Formula, Space group, Case, Functional, Average electron effective mass [m_e]
Mg₂AgAlTe₄, "I-42m, no. 121", "biaxially strained by -1.5% in the (100) plane, cell otherwise fixed", r2SCAN, 0.18